Calculated properties

TeSe in I4/m, No. 87 was studied in DFT-HSE06, where its computed electronic band gap Eg with SOC included equals 0.00 eV. In the lab, Se0.5Te0.5 (alloy, P3121) shows an optical gap of 0.75 eV (approximate, nominal composition, optical absorption).

Ca3Mg2Al4 in C2/m, No. 12 was studied in DFT-r2SCAN, where its formation enthalpy equals -0.2 eV atom⁻¹.

NbCrB4 in P6/mmm, No. 191 was studied in DFT-r2SCAN, where its mean net atomic charge of Nb from Bader analysis equals 1.43 e, its mean net atomic charge of Cr from Bader analysis equals 1.12 e and its mean net atomic charge of B from Bader analysis equals -0.64 e.

Within r2SCAN+rVV10, Cs4MnAs2S8 in P-1 is found to have a mean net atomic charge of Cs from Bader analysis of 0.82 e, a mean net atomic charge of Mn from Bader analysis of 1.29 e, a mean net atomic charge of As from Bader analysis of 1.20 e and a mean net atomic charge of S from Bader analysis of -0.87 e.

Within r2SCAN shifted to the HSE06 gap, Ca3Zr3WN8 in R-3m, No. 166 is found to have a computed absorption onset relative to the band gap of 0.71 eV, an energy at which direct absorption first reaches 10 per micrometre of 2.59 eV, a direct absorption coefficient at 589 nm of 2.1 per μm and a η_max of an ideal 0.5 μm thick solar cell (direct transitions only) of 15.2 %.

La2MgNi4As3 in P-4m2 was studied in DFT-r2SCAN, where its La 5d partial density of states at the Fermi level per eV per La atom equals 0.77, its La 4f partial density of states at the Fermi level per eV per La atom equals 0.10, its Ni 3d partial density of states at the Fermi level per eV per Ni atom equals 0.59, its As 4s partial density of states at the Fermi level per eV per As atom equals 0.022 and its As 4p partial density of states at the Fermi level per eV per As atom equals 0.32.

Within DFT-HSE06, Li4BiGaO6 in C2 is found to have a computed smallest direct band-gap energy Eg,dir of 3.90 eV, a computed electronic band gap Eg with SOC included of 3.78 eV and a computed smallest direct gap including spin–orbit coupling (SOC) of 3.92 eV.

VSiTe3 in P-1 was studied in DFT-HSE06, where its computed energy gap equals 0.6 eV.

Within DFT-r2SCAN, In8Se in I4/mmm, No. 139 is found to have a nearest-neighbour bond length d(In–Se) of 3.07 angstrom and a shortest In–In bond length of 3.25 angstrom.

FePd2Pt2 in I4/mmm, No. 139 was studied in DFT-r2SCAN, where its Fe 3d partial density of states at the Fermi level per eV per Fe atom equals 0.72, its Pd 4d partial density of states at the Fermi level per eV per Pd atom equals 0.93 and its Pt 5d partial density of states at the Fermi level per eV per Pt atom equals 0.50.

Within r2SCAN+rVV10, HfP2O6F2 in P-3m1, No. 164 is found to have a mean atoms-in-molecules (AIM) basin volume for Hf of 9.8 Å³, a mean atoms-in-molecules (AIM) basin volume for P of 2.7 Å³, a mean atoms-in-molecules (AIM) basin volume for O of 16.7 Å³ and a mean atoms-in-molecules (AIM) basin volume for F of 14.9 Å³.

Within DFT-r2SCAN, Nb3VSn2C2 in P3m1 is found to have a volume of 15 Å³/atom.

Within DFT-HSE06, K2Cr2SnS6 in C2/m, No. 12 is found to have a computed energy gap of 2.6 eV.

Sn3VBr8 in R-3m was studied in r2SCAN+U+rVV10, where its volume equals 32 Å³/atom.

RbBe2MoF8 in R-3, No. 148 was studied in r2SCAN+U, where its magnetization equals 0.21 T.

Within r2SCAN+rVV10, Sb4Te2Se in R-3m, No. 166 is found to have a mean net atomic charge of Sb from Bader analysis of 0.37 e, a mean net atomic charge of Te from Bader analysis of -0.36 e and a mean net atomic charge of Se from Bader analysis of -0.74 e.